According to DD-PBE0 on HSE06 geometries, In on Ga's site next to Mn on Ga's site in wurtzite GaN (P63mc) (charge +1, spin 3/2, about C1 symmetry, nucleus: In with 4 N at 2.09 to 2.16 Å, part of the defect, 3.21 Å from the atom with the most spin) has a quadrupole coupling eQVzz/h of ¹¹⁵In of 118 MHz and a net spin on the atom (in its Voronoi cell) of 0.006 electrons.
According to binary-encounter-Bethe (BEB) theory on G0W0 levels//ωB97X-D3(BJ), gaseous CClBrI2 (name: bromochlorodiiodomethane) (remark: not checked against measurements) has an electron-impact ionization rate coefficient (Maxwellian electrons, kT = 2 eV) of 8.8e-16 m³/s, an electron-impact ionization rate coefficient (Maxwellian electrons, kT = 3 eV) of 6.6e-15 m³/s, an electron-impact ionization rate coefficient (Maxwellian electrons, kT = 5 eV) of 3.8e-14 m³/s and an electron-impact ionization rate coefficient (Maxwellian electrons, kT = 10 eV) of 1.7e-13 m³/s.
At the rev-vdW-DF2 level, the elementary step C2H5* + * → C2H4* + H* on NiAl(100) with Al termination (remark: this method missed its lab check) shows an activation barrier from the adsorbed reactant of 1.01 eV.
At the transition-state theory on r2SCAN+rVV10 level, the reaction O-Co(C5H5)* + H2O → O-Co(OH)* + CpH (co-reactant's ligand exchange; following O-H* + CoCp2 → O-Co(C5H5)* + CpH; the grafted Co is bonded to one O and two OH of the surface) on hydroxyl-terminated α-Al2O3(0001), 15.3 bridging OH per nm² (lateral cell area of 1.37 nm²) (remark: this method missed its lab check on barriers; a higher saddle may lie on the way; the products lie above the transition state; the reference surface isn't in its lowest form; the reference surface relaxed to a lower form; the surface rearranged as it relaxed) shows a log10 of the rate of crossing the barrier in s⁻¹ (from the gas at 1 Torr, per free site, 100 °C) of -4.1, a log10 of the rate of crossing the barrier in s⁻¹ (from the gas at 1 Torr, per free site, 200 °C) of -2.8, a log10 of the rate of crossing the barrier in s⁻¹ (from the gas at 1 Torr, per free site, 300 °C) of -2.0, a log10 of the rate of crossing the barrier in s⁻¹ (from the gas at 1 Torr, per free site, 400 °C) of -1.4, a log10 of the rate constant of crossing the barrier in s⁻¹ (from the adsorbed state, 100 °C) of -2.3 and a log10 of the rate constant of crossing the barrier in s⁻¹ (from the adsorbed state, 200 °C) of 0.8.
At the ωB97X-D3(BJ) level, the gas-phase ligand exchange SiHCl3 + GeH4 → SiH2Cl2 + GeH3Cl shows an activation entropy at 298 K and 1 bar (from separated reactants, singlet path) of -130.7 J/(mol K) and a zero-point contribution to the activation enthalpy (from separated reactants, singlet path) of 5.0 kJ/mol.
According to B3LYP-D4/C-PCM, the second transition state for H3PO4-assisted hydrolysis of the Si–N bond in the SiCN cluster model Si(OH)3-N(CH3)SiH3 in aqueous solution (3 further explicit waters, etchant at 1 mol/L, associative path; at this point: H transfer) has a Si-N distance (bond to the leaving group) of 1.994 Å and a magnitude of the imaginary frequency of 685 cm-1.
At the r2SCAN+rVV10 level, a 3-atom iron cluster supported on monolayer HfS2 in the 1T phase (energetically preferred flat adsorption geometry) shows a shortest Fe-Fe distance within the cluster of 2.38 Å, a shortest distance to a surface S atom of 2.19 Å, a net Bader charge on the cluster of 1.28 e, a net Hirshfeld spin moment on the cluster of 7.2 μB and an adhesion energy against the free cluster frozen in this shape (positive if bound) of 6.38 eV.
According to r²SCAN, a Ga atom (bonded to 4 O; 3.86 Å from the defect) at an O vacancy with one H 3.7 Å away (charge -1; as H on metal; the missing O was bonded to 1 In, 1 Ga and 2 Zn; the metals nearest to the vacant site are Ga at 1.2 Å, Ga at 1.7 Å, Ga at 2.8 Å, Zn at 3.0 Å and In at 3.3 Å) in amorphous phase of InGaZnO4 (3 K/ps quench) (remark: such values missed their lab check; a learned potential made the glass; it may ionize in a larger cell; metals trap two of the electrons, and in HSE06 such forms are almost never as stable as charge +1; the sign means little, as η is near 1) has a quadrupole coupling C_Q of ⁷¹Ga of -10.9 MHz and a field-gradient asymmetry η of 0.93.
According to harmonic transition-state theory on r2SCAN+rVV10//rev-vdW-DF2, the decomposition of surface-bound IrF6 to surface-bound IrF5 and F on Ir(111) with 7.8 coadsorbed O atoms per nm² (lateral cell area: 1.03 nm²) (remark: the same calculation in rev-vdW-DF2 missed its lab check on clean surfaces' barriers; may be too fast, as any rise to the separated fragments isn't counted) has a log10 of the forward rate constant in s⁻¹ (200 °C) of 1.3, a log10 of the forward rate constant in s⁻¹ (300 °C) of 3.2, a log10 of the forward rate constant in s⁻¹ (400 °C) of 4.5 and a log10 of the reaction probability per collision from the gas (300 °C, if the layer doesn't block it) of 0.0.
At the RPBE on r2SCAN geometries level, vacancy-mediated lanthanum diffusion in AlRh (Pm-3m) (occupying the Al lattice site, associated with a missing Al atom) (remark: not checked against measurements) shows a solute-vacancy binding energy (positive if they attract) of 0.43 eV.
According to r2SCAN on HSE06 geometries, a vanadium substitutional on germanium in tetragonal GeO2 (charge -1, spin 1, about D2h symmetry, nucleus: O with 2 Ge at 1.84 Å and 1 V at 1.97 Å, 1.97 Å from the atom with the most spin, mean of 2 alike) (remark: in a test radical the isotropic part was over 25% off the all-electron value) has an isotropic ¹⁷O hyperfine coupling a of 3.44 MHz and an axial ¹⁷O hyperfine coupling b (A∥ = a + 2b) of 0.91 MHz.
According to RPBE on r2SCAN+rVV10 geometries, a shorted capacitor of polar (Pca21) Hf0.5Zr0.5O2 (001) between Pd(110) electrodes (8 cation planes thick, ordered alloy, fcc Pd strained to fit the film, abrupt single-domain model, polarization counted from cubic fluorite) (remark: the same calculation in HSE06 missed its lab check; an electrode reconstructed) has an electron barrier (interface that the polarization points away from) of 2.28 eV, an electron barrier (interface that the polarization points toward) of 2.76 eV, a hole barrier (interface that the polarization points away from) of 1.87 eV and a hole barrier (interface that the polarization points toward) of 1.39 eV.
At the RPBE on r2SCAN geometries level, a tin substitutional on aluminum in Al2Au (Fm-3m) (chemical-potential range limited by precipitation of the pure elements or by vacancies forming spontaneously, without other compounds as competing phases) (remark: not checked against measurements) shows a solution energy (Au-rich, Sn from bulk Sn) of 0.24 eV and a solution energy (Al-rich, Sn from bulk Sn) of 0.86 eV.
At the r2SCAN+rVV10 level, a free-standing (10-10) film of 6 cation layers cut from wurtzite (P63mc) ZnO (2×1 cell, bare, doped with 1 Ga for Zn and 1 N for O per 34 Å² cell, dopants in the outermost cation layer) (remark: not checked against measurements) shows a mean effective coordination number of Ga of 3.9, a mean bond length of Ga of 1.873 Å, a mean Bader charge of Ga of 1.80 e, a mean number of cations bound to N of 4, a mean bond length of N of 1.890 Å and a mean Bader charge of N of -1.51 e.
At the rev-vdW-DF2 level, SiHI2 on the Ni/Si-terminated (111) surface of NiSi at an initial PF3 coverage of 2.6 nm⁻² (lateral cell area: 1.16 nm²) (remark: an adsorbed state may be short-lived) shows a net Bader charge on the adsorbate of -0.15 e, a work function change on adsorption of -0.13 eV and a highest harmonic wavenumber of the adsorbate of 2171 cm-1.
According to HSE06 on r2SCAN geometries, a Ga atom (bonded to 4 O at 1.84 to 1.88 Å) in amorphous Ga-Zn oxide (Ga:Zn = 1:2) (defect-free, quenched sample 4) (remark: such values missed their lab check; a learned potential made the glass) has a quadrupole coupling C_Q of ⁷¹Ga of -18.7 MHz.
According to r2SCAN+rVV10, the band of the antisymmetric Si-N stretch of NH bonded to two Si (one mode per cell) at the reacting site after the step N-H* + Si(nPr)(OMe)3 → N-Si(nPr)(OMe)2* + MeOH on β-Si3N4(0001) with 6.0 NH2/nm² and 6.0 NH/nm² (A_cell = 1.5 nm²) (remark: such values missed their lab check in r2SCAN+rVV10; the product may have lower forms) has a harmonic wavenumber of 978 cm-1.
At the ωB97X-D3(BJ) level, an intermediate of the gas-phase ligand exchange Co(Me-amd)2 + Zn(C2H5)2 → Co(Me-amd)(C2H5) + Zn(Me-amd)(C2H5) (quartet, with both the old and the new bonds; Me-amd: N,N'-dimethylacetamidinate) shows an entropy at 298 K and 1 bar relative to the separated reactants of -208.8 J/(mol K), a Co-Zn distance (additional bond between the two reactants) of 2.46 Å, a Co-Zn Mayer bond order (additional bond between the two reactants) of 0.18, a N-Zn distance (additional bond between the two reactants) of 2.27 Å, a N-Zn Mayer bond order (additional bond between the two reactants) of 0.21 and a total Hirshfeld charge on the first reactant's atoms of 0.06 e.
According to r2SCAN+rVV10, a Cl atom (bonded to 3 W of the surface; one of 3 alike) of reacted WOCl4 (split into ClOW (on W) and 3 × Cl (on W)) on pristine W(110) (surface coverage 0.88 nm⁻²) (remark: other products may be lower) has a shortest bond length Cl-W (to the surface) of 2.49 Å, a longest bond length Cl-W (to the surface) of 2.59 Å and a height above the adsorbate-free surface's top heavy atom of 1.9 Å.
According to r2SCAN+rVV10, V_N+F near the h-BN/1L-WSe2 interface (1.9 Å into the h-BN from interface 1) (remark: one site in one model; includes a wider rearrangement of the stack; its depth differs with its charge; not checked against measurements) has a passivation reaction energy (negative if exothermic) exchanging atoms with F2 molecules (Fermi level at mid-gap of monolayer WSe2) of -4.51 eV and a passivation reaction energy (negative if exothermic) from HF, releasing 1/2 H2 (Fermi level at mid-gap of monolayer WSe2) of -1.70 eV.
At the harmonic transition-state theory on RPBE//rev-vdW-DF2 level, the reaction Al(Cp)* → Al* + (Cp)* on Al-terminated D023-ZrAl3(110) shows a log10 of the forward rate constant in s⁻¹ (200 °C) of 4.9, a log10 of the forward rate constant in s⁻¹ (300 °C) of 6.2, a log10 of the forward rate constant in s⁻¹ (400 °C) of 7.2, a log10 of the backward rate constant in s⁻¹ (300 °C, per site at unit coverages) of 6.8 and a log10 of the reaction probability per collision from the gas (300 °C) of -0.3.
According to HSE, Si on C's site near the interface of nitrided SiO2 on the polar faces of 4H-SiC (3.8 Å into the 4H-SiC from interface 1, the Si face, (0001), of 4H-SiC against nitrided SiO2, at a site bonded to 4 Si) (remark: one site in one model) has a net spin moment (charge state +1) of 1 μB, a length of the Si atom's shortest bond, to Si (charge state +1) of 2.178 Å, an intrinsic atomic orbital (IAO) charge of the Si atom (charge state +1) of -0.11 e and a largest Hirshfeld spin of one atom, on Si (charge state +1) of 0.22 μB.
According to HSE06 on r2SCAN geometries, an O atom (bonded to 3 In and 1 Ga at 1.87 to 2.38 Å) in amorphous In-Ga-O with In:Ga = 3:1 (undefected host, quenched structure no. 5) (remark: such values missed their lab check; a learned potential made the glass) has a quadrupole coupling C_Q of ¹⁷O of 2.65 MHz.
At the PBEsol on HSE06 geometries level, a tin substitutional on hafnium in HfO4Si (I4_1/amd) (charge state +1, total spin 1/2, approximate point group C1) shows a net spin on all the Hf atoms of -0.02 electrons, a net spin on all the O atoms of 1.03 electrons, a net spin on all the Si atoms of -0.01 electrons and a net spin on all the Sn atoms of 0.00 electrons.